Calculated properties

Task: estimate the HSE06 result for a missing As atom neighboring antisite Ga on the As sublattice (V_As–Ga_As) in zinc-blende gallium monoarsenide (energetically preferred configuration in each charge state) (remark: a charge isn't stable at this strain).
Answer: transition level above the valence band top at a hydrostatic volume change of +1.5% (0/-1) 0.523 eV and transition level above the valence band top at +2% biaxial strain in the (001) plane in the most favourable orientation (0/-1) 0.337 eV